formula; symmetry; theory; ΔHf [eV per atom]
caesium aluminate; Immm; DFT (r2SCAN); -2.62